Simulation summary

At the PBEsol level, FrAgO2 (Cmcm) shows a θ_D from elastic constants of 150.1 K. According to HSE06, HfTa2V3N6 (P-6m2) has an electronic density of states near the Fermi level (within about 0.4 eV) of 0.194 states/eV per atom. According to MEAM (force field), TiAl3-type VPt3 (under biaxial strain of +3% in the (100) plane, other dimensions fixed) has a lowest optical phonon frequency at Γ (imaginary shown as negative) of 98.03 cm^-1. According to PBEsol+SOC, Mn5Hg3S8 (P3m1) (remark: not the ground state) has a net magnetic moment μ of 1.56 μB per atom. At the LDA level, Ca6SnO8 (Fm-3m) shows a formation energy of -3.09 eV/atom. According to PET-OMat-S (machine-learned potential), Mn5HgS2Te4 (P3m1) (remark: not the ground state) has an elastic tensor component C44 of 10.06 GPa, a Poisson's ratio ν_H in the Hill approximation of 0.364, a polycrystalline longitudinal sound velocity of 3.099 km s⁻¹, a polycrystalline transverse sound velocity of 1.433 km s⁻¹ and a θ_D from elastic constants of 156.0 K. At the LDA level, Au3Zn (P4/mmm) shows an electronic density of states near the Fermi level (within about 0.2 eV) of 0.280 states/eV per atom, a mean Fermi speed of 11.28 10⁵ m/s, an isotropic shear modulus μ (Hill approximation) of 34.91 GPa, a Young's modulus E in the Hill approximation of 99.15 GPa, an elastic tensor component C11 of 245.8 GPa and an elastic tensor component C12 of 181.3 GPa. At the PBEsol level, LuScB2O6 (R-3) shows a V/N of 10.5 Å³ per atom.